Computed values

ordered CaSe0.5S0.5 (P3m1); r2SCAN+rVV10; bulk modulus 58 GPa
ordered Co3Ge0.5Si0.5 (P-3m1); r²SCAN; bulk modulus 197 GPa
BaSrSn (Pnma); r2SCAN+rVV10; bulk modulus 27 GPa
Pb8Bi9Te9 (Imm2); r2SCAN+rVV10; bulk modulus 39 GPa